First-principles data

At the DD-RSH-CAM level, Be on Ge's site in zinc-blende GeSi [F-43m] shows a d_min(Be–Si), q = -1 of 2.19 Å and a Be off-site displacement, q = -1 of 0.05 Å.
According to DD-RSH-CAM, a Be_{Si} center in Si (silicon) has a d_min(Be–Si), q = 0 of 2.18 Å, a Be off-site displacement, q = 0 of 0.03 Å, a d_min(Be–Si), q = -1 of 2.19 Å and a Be off-site displacement, q = -1 of 0.01 Å.